Relaxed structures from a DFT study of C on As's site at the As core of the 30° Shockley partial in AlAs (F-43m)

They can include metastable forms and reference structures, such as a clean host or a free molecule. Learned potentials proposed many of the starting structures, and made any amorphous part.

The defect in the dipole's cell (Al288As287C, net moment 1 μB), relaxed in r2SCAN:
576
Lattice="21.4726 -19.6914 0.9582 20.3661 19.6914 -0.876 0 0 16.0645" pbc="T T T"
As 12.514 9.414 -0.375
Al 14.85 10.227 -0.256
Al 28.803 10.314 -0.313
As 17.207 6.122 -0.204
As 24.194 6.145 -0.173
Al 19.531 6.942 -0.171
Al 26.504 6.981 -0.227
As 19.512 9.402 -0.187
As 26.496 9.44 -0.234
Al 21.834 10.221 -0.182
As 14.879 12.695 -0.234
Al 17.215 13.509 -0.159
Al 24.157 13.496 -0.177
As 21.943 2.858 -0.089
Al 17.259 3.66 -0.136
Al 24.251 3.687 -0.113
As 21.839 12.679 -0.148
As 17.284 15.972 -0.073
As 24.194 15.952 -0.102
Al 15.172 0.35 0.041
Al 22.057 0.401 0.034
Al 19.624 16.804 -0.048
As 12.946 -0.585 0.129
Al 26.901 -2.866 0.23
Al 12.597 -3.11 0.32
As 29.341 -6.956 0.386
As 31.691 -3.601 0.378
Al 31.669 -6.093 0.477
Al 10.746 -5.842 0.469
C 10.748 -3.863 0.458
As 8.484 -6.934 0.592
Al 6.146 -2.937 0.71
Al 34.049 -2.833 0.817
As 6.158 -0.454 0.852
Al 3.929 0.433 0.954
As 41.276 -0.422 1.055
Al 38.979 0.416 1.113
As 34.226 -0.379 1.202
As 4.246 2.879 1.203
Al 6.613 3.661 1.27
As 6.659 6.13 1.373
Al 34.558 3.776 1.47
As 34.583 6.22 1.507
As 32.247 3.035 1.65
Al 9.002 6.925 1.554
Al 11.347 10.257 1.61
As 9.622 -0.692 1.747
As 11.437 2.802 1.665
As 13.705 6.129 1.709
Al 29.951 7.032 1.655
As 29.939 9.473 1.673
Al 13.755 3.664 1.784
Al 27.71 3.7 1.835
As 20.705 6.131 1.844
As 27.662 6.157 1.772
Al 16.034 6.948 1.789
Al 23.022 6.952 1.834
As 16.022 9.412 1.764
As 22.999 9.408 1.821
Al 18.351 10.227 1.818
Al 25.315 10.229 1.779
As 25.314 12.68 1.811
As 18.448 2.854 1.893
As 25.414 2.862 1.899
Al 20.765 3.674 1.906
As 18.369 12.689 1.852
Al 20.696 13.508 1.869
Al 23.083 16.797 1.929
As 23.25 -0.422 2.044
As 30.1 -0.425 1.969
Al 11.781 0.375 2.032
Al 25.551 0.407 2.014
As 20.755 15.969 1.953
Al 9.782 -3.175 2.07
As 16.285 -0.423 2.101
Al 18.587 0.4 2.055
As 18.762 -16.814 2.199
Al 21.083 -15.986 2.163
As 21.144 -13.525 2.244
As 21.066 -3.692 2.181
Al 16.357 -2.881 2.182
Al 23.383 -2.878 2.187
Al 32.242 0.677 2.23
Al 16.53 -12.675 2.303
Al 23.47 -12.71 2.254
As 16.527 -10.225 2.329
As 23.491 -10.248 2.283
Al 18.841 -9.415 2.285
Al 25.82 -9.436 2.327
As 18.815 -6.96 2.267
As 25.811 -6.972 2.299
Al 21.13 -6.149 2.251
As 14.048 -3.706 2.256
As 28.097 -3.688 2.278
Al 30.424 -2.847 2.322
Al 11.872 -9.369 2.432
As 11.834 -6.917 2.426
Al 14.152 -6.15 2.359
Al 28.139 -6.152 2.37
As 30.496 -10.284 2.47
As 32.841 -6.95 2.515
Al 7.258 -6.187 2.586
As 7.386 -3.75 2.622
Al 35.186 -6.165 2.723
Al 7.537 0.361 2.729
As 35.245 -3.699 2.806
Al 37.604 -2.889 2.902
As 2.845 -0.427 2.968
Al 0.557 0.418 3.025
As 37.823 -0.43 3.104
Al 35.537 0.395 3.188
As 7.832 2.791 3.26
As 35.674 2.871 3.434
Al 33.424 7.038 3.527
Al 10.191 3.577 3.605
As 10.183 6.067 3.591
As 12.514 9.412 3.641
Al 31.124 3.848 3.678
As 31.1 6.274 3.66
Al 12.511 6.932 3.694
Al 28.781 10.262 3.697
As 14.94 2.851 3.833
As 28.877 2.873 3.833
As 17.21 6.132 3.812
As 24.19 6.137 3.841
Al 19.536 6.949 3.845
Al 26.498 6.968 3.785
As 19.519 9.41 3.827
As 26.474 9.42 3.78
Al 14.849 10.23 3.761
Al 21.842 10.23 3.832
As 14.872 12.699 3.786
Al 24.18 13.513 3.831
As 21.942 2.856 3.923
Al 17.268 3.671 3.884
Al 24.247 3.681 3.9
As 21.857 12.691 3.865
Al 17.209 13.509 3.862
As 24.268 15.976 3.893
Al 22.084 0.4 4.042
Al 28.968 0.401 3.991
As 17.268 15.972 3.954
Al 19.605 16.801 3.972
As 19.785 -0.421 4.056
As 26.68 -0.424 4.057
Al 15.067 0.399 4.079
As 22.227 -16.812 4.166
Al 17.614 -15.982 4.223
Al 24.563 -15.989 4.175
As 17.564 -3.692 4.191
As 24.568 -3.698 4.217
Al 19.878 -2.878 4.172
As 12.741 -0.443 4.186
As 17.669 -13.521 4.296
As 24.629 -13.528 4.265
Al 19.986 -12.701 4.26
Al 26.966 -12.719 4.328
As 26.996 -10.25 4.347
As 19.999 -10.241 4.29
Al 15.367 -9.416 4.348
Al 22.32 -9.427 4.287
As 15.345 -6.969 4.34
As 22.302 -6.967 4.267
Al 24.626 -6.158 4.293
Al 17.648 -6.146 4.275
Al 12.945 -2.908 4.295
Al 26.889 -2.874 4.253
As 13.049 -10.209 4.414
As 29.343 -6.953 4.402
As 10.631 -3.657 4.401
As 31.704 -3.6 4.392
Al 29.331 -9.433 4.453
Al 10.705 -6.13 4.471
Al 31.674 -6.094 4.492
As 8.403 -6.985 4.596
Al 6.251 -2.918 4.669
Al 34.08 -2.863 4.815
As 6.447 -0.445 4.811
Al 4.11 0.402 4.935
Al 32.253 0.677 4.962
As 41.217 -0.424 5.088
As 34.399 -0.434 5.212
Al 38.927 0.419 5.155
As 4.275 2.862 5.208
Al 6.628 3.658 5.261
As 6.668 6.128 5.375
Al 34.573 3.779 5.461
As 34.584 6.225 5.517
As 32.278 3.013 5.65
Al 9.007 6.927 5.563
Al 11.348 10.26 5.625
As 11.398 2.783 5.706
As 13.695 6.118 5.73
Al 29.944 7.027 5.69
As 29.936 9.465 5.695
Al 13.739 3.649 5.811
Al 27.702 3.699 5.828
As 27.655 6.154 5.788
Al 16.03 6.943 5.805
Al 23.023 6.949 5.849
As 16.021 9.408 5.778
As 22.994 9.405 5.838
Al 18.352 10.225 5.832
Al 25.309 10.219 5.798
As 25.302 12.671 5.832
As 18.459 2.86 5.908
As 25.407 2.86 5.914
Al 20.774 3.676 5.922
As 20.707 6.133 5.859
As 18.375 12.687 5.864
Al 20.702 13.509 5.88
Al 23.102 16.804 5.92
As 30.26 -0.37 5.982
Al 18.614 0.406 6.041
As 20.772 15.971 5.954
As 16.321 -0.423 6.056
As 23.23 -0.426 6.075
Al 25.526 0.404 6.051
As 18.749 -16.811 6.219
Al 21.073 -15.983 6.182
As 21.057 -3.692 6.198
Al 16.426 -2.88 6.209
Al 23.376 -2.881 6.204
As 21.139 -13.522 6.262
Al 16.532 -12.676 6.319
Al 23.465 -12.701 6.27
As 16.526 -10.225 6.35
As 23.491 -10.24 6.299
Al 18.84 -9.414 6.302
Al 25.821 -9.429 6.344
As 18.813 -6.958 6.287
As 25.817 -6.964 6.315
Al 21.129 -6.149 6.27
As 14.133 -3.714 6.29
As 28.116 -3.671 6.291
Al 30.446 -2.811 6.328
Al 11.662 0.378 6.266
Al 11.892 -9.438 6.444
As 11.878 -6.999 6.439
Al 14.18 -6.168 6.352
Al 28.147 -6.14 6.385
As 30.498 -10.283 6.483
As 32.839 -6.948 6.534
Al 7.249 -6.22 6.629
Al 9.557 -3.024 6.577
Al 35.183 -6.159 6.748
As 7.25 -3.776 6.708
As 35.232 -3.689 6.845
Al 37.59 -2.877 6.93
As 2.88 -0.418 6.912
Al 0.583 0.417 6.994
Al 7.381 0.426 6.953
As 9.55 -0.622 7.25
As 37.754 -0.412 7.155
Al 35.461 0.463 7.271
As 7.786 2.851 7.3
As 35.659 2.916 7.463
Al 10.171 3.601 7.638
As 10.175 6.083 7.61
Al 33.424 7.021 7.552
Al 31.111 3.768 7.674
As 31.111 6.214 7.671
Al 12.509 6.939 7.712
As 12.515 9.417 7.657
Al 28.771 10.242 7.718
As 14.965 2.857 7.847
As 28.849 2.89 7.842
As 17.216 6.142 7.828
Al 26.492 6.955 7.805
As 19.516 9.411 7.845
As 26.466 9.407 7.798
Al 14.853 10.229 7.776
As 14.882 12.697 7.798
Al 29.029 0.448 7.947
As 21.94 2.855 7.944
Al 17.282 3.685 7.897
Al 24.247 3.678 7.919
As 24.183 6.133 7.86
Al 19.54 6.952 7.861
Al 21.838 10.226 7.85
As 21.844 12.684 7.884
Al 17.219 13.511 7.874
Al 24.162 13.498 7.853
As 24.192 15.957 7.927
As 17.292 15.974 7.959
Al 19.635 16.804 7.984
As 19.753 -0.417 8.083
As 26.733 -0.413 8.053
Al 15.235 0.411 8.075
Al 22.059 0.399 8.067
As 22.235 -16.813 8.172
Al 17.614 -15.976 8.247
Al 24.571 -15.99 8.178
As 17.581 -3.689 8.235
As 24.571 -3.692 8.231
Al 19.889 -2.874 8.201
As 12.993 -0.464 8.161
As 17.668 -13.516 8.316
As 24.632 -13.528 8.271
Al 19.986 -12.698 8.279
Al 26.971 -12.727 8.337
As 20 -10.238 8.307
Al 22.321 -9.424 8.305
As 22.306 -6.964 8.284
Al 24.63 -6.152 8.308
Al 17.645 -6.146 8.297
Al 13.012 -2.929 8.32
Al 26.896 -2.867 8.262
As 26.997 -10.256 8.361
Al 15.361 -9.417 8.369
As 15.335 -6.964 8.364
As 29.34 -6.956 8.418
As 31.69 -3.6 8.41
As 13.044 -10.221 8.457
Al 29.331 -9.436 8.468
Al 10.747 -6.299 8.496
Al 31.669 -6.092 8.509
As 10.771 -3.888 8.496
As 8.405 -7.012 8.623
Al 6.129 -2.906 8.735
Al 34.049 -2.832 8.849
As 6.161 -0.432 8.88
Al 3.923 0.437 8.985
As 41.279 -0.421 9.087
Al 38.98 0.416 9.146
As 34.225 -0.377 9.235
As 4.242 2.882 9.235
Al 6.604 3.678 9.302
As 6.657 6.141 9.405
Al 34.556 3.781 9.507
As 34.578 6.226 9.55
Al 9.003 6.928 9.588
Al 11.348 10.259 9.643
As 11.441 2.812 9.7
As 32.246 3.036 9.684
As 13.707 6.136 9.742
Al 29.949 7.02 9.691
As 29.938 9.459 9.71
As 9.605 -0.63 9.788
Al 13.762 3.674 9.82
As 27.659 6.15 9.807
Al 16.038 6.953 9.823
As 16.024 9.416 9.797
Al 25.31 10.223 9.817
As 25.307 12.676 9.846
As 18.454 2.86 9.928
As 25.413 2.859 9.933
Al 20.769 3.676 9.941
Al 27.709 3.694 9.869
As 20.705 6.133 9.877
Al 23.022 6.95 9.868
As 22.995 9.406 9.855
Al 18.354 10.23 9.852
As 18.372 12.692 9.884
Al 20.7 13.51 9.903
As 30.1 -0.424 10.002
Al 25.55 0.404 10.048
As 20.767 15.971 9.989
Al 23.098 16.799 9.975
As 16.3 -0.418 10.139
As 23.248 -0.424 10.079
Al 11.79 0.394 10.095
Al 18.6 0.405 10.092
As 18.762 -16.813 10.231
Al 21.083 -15.985 10.195
As 21.062 -3.691 10.224
Al 23.381 -2.879 10.223
As 21.144 -13.525 10.275
Al 16.528 -12.676 10.339
Al 23.47 -12.709 10.285
As 23.49 -10.247 10.314
Al 18.84 -9.414 10.32
As 18.816 -6.959 10.305
As 25.81 -6.972 10.331
Al 21.131 -6.148 10.286
As 28.095 -3.688 10.309
Al 16.424 -2.876 10.25
Al 32.242 0.677 10.264
As 16.525 -10.225 10.368
Al 25.819 -9.437 10.359
Al 14.177 -6.162 10.386
Al 28.138 -6.152 10.402
As 14.13 -3.706 10.352
Al 30.423 -2.847 10.354
As 30.497 -10.282 10.502
Al 11.892 -9.434 10.5
As 11.875 -6.992 10.532
As 32.842 -6.949 10.548
Al 9.587 -3.026 10.473
Al 7.254 -6.209 10.651
As 7.271 -3.76 10.698
Al 35.187 -6.164 10.755
As 35.247 -3.698 10.837
Al 7.514 0.402 10.77
Al 37.607 -2.889 10.933
As 2.849 -0.425 11.003
As 37.824 -0.43 11.136
Al 0.559 0.417 11.057
Al 35.538 0.395 11.22
As 7.824 2.817 11.295
As 35.674 2.871 11.468
Al 10.193 3.58 11.645
As 10.183 6.069 11.625
Al 33.425 7.04 11.582
Al 31.124 3.849 11.714
As 31.1 6.275 11.7
Al 12.511 6.933 11.73
As 12.514 9.413 11.675
Al 28.781 10.262 11.734
As 17.21 6.131 11.846
Al 26.498 6.968 11.819
As 26.474 9.42 11.814
Al 14.849 10.23 11.795
As 14.873 12.7 11.818
As 14.938 2.849 11.868
As 28.877 2.873 11.868
Al 17.267 3.669 11.917
Al 24.247 3.681 11.934
As 24.19 6.137 11.875
Al 19.535 6.948 11.879
As 19.519 9.409 11.862
Al 21.842 10.229 11.869
As 21.858 12.691 11.9
Al 17.209 13.509 11.894
Al 24.181 13.513 11.874
Al 28.968 0.402 12.025
As 21.942 2.855 11.959
As 17.269 15.972 11.986
As 24.27 15.976 11.956
Al 19.607 16.801 12.006
As 19.786 -0.422 12.095
As 26.681 -0.424 12.091
Al 15.065 0.396 12.114
Al 22.085 0.4 12.077
As 22.227 -16.812 12.198
Al 24.561 -15.988 12.21
Al 19.881 -2.878 12.226
As 12.737 -0.446 12.23
Al 17.615 -15.982 12.256
As 17.669 -13.521 12.33
As 24.629 -13.526 12.297
Al 19.987 -12.701 12.293
As 20 -10.241 12.323
Al 22.321 -9.427 12.32
As 22.302 -6.967 12.302
Al 24.627 -6.158 12.326
Al 17.649 -6.146 12.316
As 17.568 -3.692 12.274
As 24.568 -3.699 12.251
Al 26.889 -2.874 12.286
Al 26.965 -12.718 12.364
As 26.996 -10.249 12.381
Al 15.365 -9.412 12.389
As 15.344 -6.965 12.383
As 29.343 -6.952 12.434
As 31.704 -3.6 12.423
Al 12.941 -2.912 12.361
As 13.05 -10.208 12.5
Al 29.331 -9.432 12.486
Al 10.704 -6.126 12.538
Al 31.674 -6.094 12.524
As 8.403 -6.985 12.648
As 10.632 -3.65 12.617
Al 6.25 -2.91 12.783
Al 34.081 -2.864 12.846
As 6.446 -0.439 12.85
Al 4.109 0.404 12.974
Al 32.253 0.677 12.996
As 41.218 -0.424 13.12
As 34.399 -0.435 13.243
Al 38.928 0.418 13.186
As 4.273 2.864 13.242
Al 6.626 3.657 13.308
As 6.667 6.127 13.412
Al 34.576 3.776 13.497
As 34.588 6.22 13.56
Al 9.007 6.926 13.598
As 11.393 2.766 13.74
As 32.28 3.012 13.684
Al 29.947 7.041 13.727
As 29.938 9.481 13.734
Al 11.347 10.26 13.658
Al 13.728 3.636 13.847
As 13.692 6.109 13.763
As 27.659 6.162 13.822
Al 16.025 6.937 13.84
As 16.019 9.403 13.811
Al 25.313 10.223 13.836
As 18.453 2.853 13.941
As 25.409 2.863 13.948
Al 27.703 3.705 13.862
As 20.706 6.13 13.892
Al 23.023 6.95 13.883
As 22.997 9.405 13.872
Al 18.349 10.221 13.866
As 18.372 12.684 13.897
As 25.305 12.673 13.869
Al 20.699 13.507 13.914
As 30.261 -0.37 14.015
Al 20.768 3.673 13.956
As 20.764 15.969 13.991
Al 23.092 16.802 13.967
As 16.306 -0.433 14.092
As 23.233 -0.424 14.109
Al 18.601 0.398 14.076
Al 25.527 0.407 14.085
Al 21.074 -15.983 14.215
As 21.064 -3.693 14.241
Al 23.381 -2.879 14.24
As 18.751 -16.812 14.251
As 21.141 -13.523 14.293
Al 23.466 -12.702 14.304
As 23.492 -10.241 14.331
Al 18.842 -9.415 14.337
As 18.814 -6.96 14.326
As 25.818 -6.964 14.348
Al 21.129 -6.15 14.305
As 28.118 -3.671 14.323
Al 16.356 -2.889 14.274
Al 11.647 0.355 14.328
Al 16.533 -12.674 14.354
As 16.528 -10.224 14.387
Al 25.822 -9.43 14.378
Al 14.155 -6.146 14.38
Al 28.148 -6.14 14.418
As 14.045 -3.702 14.401
Al 30.447 -2.812 14.361
As 30.498 -10.283 14.516
Al 11.873 -9.367 14.512
As 11.842 -6.916 14.547
As 32.839 -6.948 14.566
Al 7.25 -6.205 14.695
Al 35.182 -6.159 14.78
As 7.336 -3.768 14.78
As 35.231 -3.69 14.877
As 2.878 -0.42 14.949
Al 9.733 -3.167 14.973
Al 37.588 -2.878 14.96
Al 0.583 0.417 15.028
Al 7.399 0.39 14.998
As 37.756 -0.414 15.186
As 9.556 -0.681 15.295
Al 35.463 0.458 15.303
As 7.792 2.826 15.333
As 35.663 2.909 15.495
As 10.174 6.078 15.642
Al 33.422 7.034 15.584
Al 10.17 3.593 15.67
Al 31.112 3.772 15.706
As 31.113 6.219 15.703
Al 12.506 6.934 15.743
As 14.94 2.813 15.88
As 28.851 2.894 15.875
Al 29.03 0.451 15.98
As 19.75 -0.418 16.115
As 26.736 -0.411 16.085
As 22.235 -16.813 16.205
Al 24.571 -15.991 16.214
Al 19.877 -2.874 16.232
Al 17.616 -15.977 16.279
As 17.671 -13.518 16.348
As 24.633 -13.529 16.304
Al 19.988 -12.699 16.311
As 20.003 -10.24 16.339
Al 22.324 -9.425 16.337
As 22.309 -6.965 16.317
Al 24.632 -6.152 16.341
Al 17.631 -6.148 16.33
As 17.567 -3.691 16.266
As 24.578 -3.692 16.264
Al 26.971 -12.73 16.374
As 26.998 -10.258 16.395
Al 15.358 -9.402 16.401
As 15.32 -6.954 16.395
As 13.042 -10.206 16.489
Al 29.33 -9.437 16.501
